DFT results

Q: What does r²SCAN give for a (22-1)-oriented surface of Hf5O2 [C2/c]?
A: The work function is 3.82 eV.

Q: What does r2SCAN+rVV10 give for a (100)-oriented surface of La3Pt8Ga3 [Pnnm]?
A: The work function is 3.24 eV.

Task: estimate the r²SCAN result for the (114) surface of TaAl2 [I41/amd].
Answer: work function 4.45 eV

Task: estimate the r²SCAN result for a (10-14)-oriented surface of Zr2CN [R-3m].
Answer: work function 2.75 eV

Task: estimate the GGA-PBEsol result for a (211)-oriented surface of Hf3Ge2 [P4/mbm].
Answer: work function 3.96 eV

Task: estimate the r²SCAN result for a (210)-oriented surface of TmMnGe [Pnma].
Answer: work function 3.99 eV

Q: What does r²SCAN give for a (111)-oriented surface of C54-titanium disilicide?
A: The work function is 4.52 eV.
Experimentally, TiSi2 (Fddd) has a work function of 4 eV (approximate mid-value of reported values).

Task: estimate the r²SCAN result for a (114)-oriented surface of LiSc4Pt3 [I4/mmm].
Answer: work function 3.66 eV

Q: What does r²SCAN give for a (010)-oriented surface of Ti2PtN [Cmcm]?
A: The work function is 4.67 eV.

Task: estimate the r²SCAN result for a (11-22)-oriented surface of Zr5Ga3C [P6_3/mcm].
Answer: work function 3.57 eV

Q: What does r²SCAN give for a (103)-oriented surface of LaRh5Si2 [Immm]?
A: The work function is 4.27 eV.

Q: What does r²SCAN give for a (114)-oriented surface of Fe3Co4Si [I4/mmm]?
A: The work function is 4.85 eV.

Task: estimate the r²SCAN result for a (210)-oriented surface of B2 iron rhodium [Pm-3m].
Answer: work function 4.27 eV

Q: What does r²SCAN give for the (10-11) surface of Mg2IrCu3 [R-3m]?
A: The work function is 3.57 eV.

Q: What does r2SCAN+rVV10 give for a (100)-oriented surface of YRuAl [Pnma]?
A: The work function is 3.09 eV.

Q: What does r²SCAN give for the (001) surface of SrMg8Al4 [I4/mmm]?
A: The work function is 4.02 eV.

Q: What does r²SCAN give for a (103)-oriented surface of Rh2CdGe [P4/mmm]?
A: The work function is 4.44 eV.

Q: What does r2SCAN+rVV10 give for the (210) surface of ThNbGe2 [Pnma]?
A: The work function is 3.79 eV.

Task: estimate the r2SCAN+D4 result for a (20-1)-oriented surface of Y6C2N [C2/m].
Answer: work function 3.78 eV

Q: What does r²SCAN give for a (110)-oriented surface of Ti2GaGe3 [Amm2]?
A: The work function is 4.28 eV.

Q: What does r²SCAN give for the (10-11) surface of ZrRuAs [P-62m]?
A: The work function is 3.89 eV.

Task: estimate the r²SCAN result for a (121)-oriented surface of Ni4Ir [I4/m].
Answer: work function 5.06 eV

Q: What does r²SCAN give for a (110)-oriented surface of B2 CuBe?
A: The work function is 5.13 eV.

Q: What does r²SCAN give for the (130) surface of Hf3CuGa3 [Cmcm]?
A: The work function is 4.29 eV.